Computed values

GaN, Li-for-Ga substitution next to a N-site vacancy, charge -1, atom: Li with 3 N at 1.95 Å, part of the defect by HSE06 ΔSCF on r2SCAN geometries (remark: such values missed their lab check, which had only other elements) -> Li 1s binding energy minus that of lithium substituting for gallium in charge state -2 0.97 eV
amorphous ternary oxide containing gallium and zinc in a mole ratio of 1 to 2, Ga atom (bonded to 4 O; 3.91 Å from the defect) at interstitial H (charge -1; as a hydroxyl; nearest metals Ga at 2.4 Å, Ga at 2.5 Å, Zn at 2.8 Å, Ga at 2.8 Å and Zn at 3.3 Å) by r2SCAN (remark: not checked against measurements; a learned potential made the glass; it may ionize in a larger cell; metals trap two of the electrons, and in HSE06 such forms are almost never as stable as charge +1; includes a lasting rearrangement of the glass; without the cell's charged background, about 0.2 eV higher per unit of positive charge; with the core hole its sign may differ) -> initial-state gallium 1s core-electron binding energy minus its mean value in the film without defects -0.30 eV, initial-state ΔBE(Ga 1s) vs. the same atom without the defect -0.88 eV
alpha-quartz SiO2 (P3221), Ga on Si's site next to Mg on Si's site, in its lowest form at each charge by DD-r2SCAN (remark: depends on the cell's size; not checked against measurements) -> relaxation volume in charge state -1 with the Fermi level at the valence band maximum 30.6 Å^3, relaxation volume in charge state -1 with the Fermi level at the conduction band minimum 9.9 Å^3, dE_f/dε_∥ ((001) biaxial strain, tension positive, charge state -1, EF = E_VBM) -192 meV/%, strain derivative of the defect formation energy for uniaxial stress along [100] (tensile strain positive), charge state -1, EF at the VBM, minimum over defect orientations -113 meV/%, maximum strain derivative of the defect formation energy over orientations, uniaxial tension along [100], charge state -1, Fermi level at the VBM -24 meV/%
InP, Be-for-In substitution next to an O-for-P substitution, charge +2, Cs symmetry, local vibrational mode: the 5th highest of 8 found about its light atoms by r2SCAN -> mode kinetic energy fraction on the smaller contributor of 2 nearby In atoms 0.02
unmodified cobalt (0001), ordered monolayer of the thiol C12H26S (R-SH → RS* + ½ H2, R = dodecyl), 3.81 molecules per square nanometre, with 1 in the computational cell by rev-vdW-DF2 (remark: not checked against measurements) -> energy of reaction per attached molecule starting from the unfunctionalised substrate and the gas (negative if downhill) -2.66 eV, area-normalized reaction energy with respect to the uncoated substrate and the vapor (negative values favorable) -10.1 eV/nm², substrate work function before coating 5.22 eV
amorphous ternary oxide containing indium and zinc in a mole ratio of 1 to 5, O atom (bonded to 4 Zn; 3.49 Å from the defect) at interstitial H (charge +1; as a hydroxyl; nearest metals Zn at 2.4 Å, Zn at 2.5 Å, Zn at 2.5 Å, Zn at 2.6 Å and Zn at 2.6 Å) by LAK on r2SCAN geometries (remark: such values missed their lab check; a learned potential made the glass; includes a lasting rearrangement of the glass) -> ¹⁷O quadrupolar coupling constant C_Q -0.84 MHz
TiSi₂ (P6₂22), decohesion between adjacent (0001) planes, C40 phase, cleavage at an interlayer spacing of 2.19 Å, mixed Ti/Si termination on both faces by r2SCAN -> tensile stress across the cleavage plane when rigidly opened by 0.15 Å 18.5 GPa, tensile stress across the cleavage plane when rigidly opened by 0.3 Å 28.2 GPa, tensile stress across the cleavage plane when rigidly opened by 0.45 Å 31.7 GPa, tensile stress across the cleavage plane when rigidly opened by 0.49 Å 31.9 GPa, tensile stress across the cleavage plane when rigidly opened by 0.6 Å 30.8 GPa, tensile stress across the cleavage plane when rigidly opened by 0.8 Å 26.3 GPa
atomic H adsorbed on the Al/Cu-terminated (001) surface of η2-CuAl (axis setting b < c < a), surface cell area 1.23 nm² by r2SCAN+rVV10//rev-vdW-DF2 (remark: not checked against measurements; the surface itself rearranges; at best metastable in rev-vdW-DF2; may be far too high, as forms that rebuild the surface were set aside) -> adlayer formation energy per adsorbate at 23.5/nm², with gas-phase H₂ as the reference state 0.07 eV
amorphous 2:1:2 indium-gallium-zinc oxide, Ga atom (bonded to 4 O; 3.53 Å from the defect) at an O vacancy holding two H (charge +2; as one H on metal and a hydroxyl; the missing O was bonded to 3 In and 1 Zn; nearest metals Zn at 1.9 Å, In at 2.1 Å, In at 2.2 Å, Ga at 3.7 Å and In at 3.8 Å) by r2SCAN (remark: such values missed their lab check; a learned potential made the glass; the sign means little, as η is near 1) -> ⁷¹Ga QCC (C_Q) -15.7 MHz, EFG tensor asymmetry 0.90
Ru(0001) (clean), band of the skeletal bend at CH bonded to two C and Ru (mixed with the skeletal bend at Ru bonded to two C and 9 Ru; bend of CH bonded to two C and Ru; the higher in wavenumber of 2 such; one mode per cell) at the reacting site before the step C5H5* → C5H4* + H* (earlier: Cp is adsorbed alone), cell area 1.0 nm² by rev-vdW-DF2 (remark: such values missed their lab check in r2SCAN+rVV10) -> harmonic normal-mode frequency 748 cm-1
COOH adsorbed on θ-CuAl₂(101) (Al/Cu-terminated) by r2SCAN+rVV10//rev-vdW-DF2 (remark: the same calculation in rev-vdW-DF2 missed its lab check) -> formation energy E_f with respect to gaseous H₂O, CH₄ and H₂ 1.37 eV
amorphous Ga-Zn oxide (Ga:Zn = 1:5), Zn atom (bonded to 4 O; 3.63 Å from the defect) at an O vacancy holding one H (charge -1; as H on metal; the missing O was bonded to 4 Zn; nearest metals Zn at 1.6 Å, Zn at 1.7 Å, Zn at 1.7 Å, Zn at 2.2 Å and Zn at 3.5 Å) by r2SCAN (remark: not checked against measurements; a learned potential made the glass; metals trap two of the electrons, and in HSE06 such forms are almost never as stable as charge +1; without the cell's charged background, about 0.2 eV higher per unit of positive charge; with the core hole its sign may differ) -> initial-state zinc 1s core-electron binding energy minus its mean value in the film without defects 0.08 eV, initial-state ΔBE(Zn 1s) vs. the same atom without the defect 0.12 eV
freestanding Hf₀.₅Zr₀.₅O₂ membrane with (101) faces and 6 cation layers, derived from the tetragonal P42/nmc polymorph, 3.6 × 3.6 × 5.2 Å indexing cell, Hf and Zr planes alternating, bare, 1 Hf replaced by Be with 1 O vacancy per 45 Å², dopants in the central layers by PBEsol on r2SCAN+rVV10 geometries (remark: not checked against measurements; the doped film is only metastable; includes a rearrangement of a face) -> incorporation energy per Be dopant from wurtzite BeO, with monoclinic HfO₂ as by-product 2.272 eV per Be, absolute difference in vacuum-level step between the doped and undoped films 0.32 eV
monoclinic HfO2 (P21/c), Ca on Hf's site next to interstitial H, net spin 1 μB at charge +2 and 0 μB at charge +1 by DD-r2SCAN (remark: the same atoms are lower as another defect; the host also self-traps holes; from an extrapolated curve; such barriers missed their lab check, and real ones can be far lower) -> classical barrier to hole trapping by the defect in charge state +1, from configuration-coordinate curves 0.05 eV, Marcus barrier for hole capture in charge state +1 0.06 eV
CCO adsorbed on Rh(211) precovered with 3.7 CHC per nm², 1.07 nm² cell by r2SCAN+rVV10//rev-vdW-DF2 (remark: the same calculation in rev-vdW-DF2 missed its lab check on clean surfaces; the slab's lower magnetic state isn't used) -> formation energy E_f with respect to gaseous CH₄, H₂O and H₂ 3.21 eV, change in E_ads with respect to the pristine surface (positive = less strongly bound) 0.49 eV
an O vacancy with added H near the interface of orthorhombic Hf0.5Zr0.5O2(100) on amorphous SiO2, 5.7 Å into the amorphous SiO2 from interface 1 by HSE06 (remark: one site in one model; the passivant doesn't stay bonded at the defect; its depth differs with its charge) -> net spin magnetic moment in charge state +2 1 μ_B, shortest bond distance from the H atom, to a neighbouring O, charge state +2 0.959 angstrom, Q(H) from IAO analysis, charge state +2 0.44 e, largest atomic Hirshfeld spin population, on Si, charge state +2 0.67 μ_B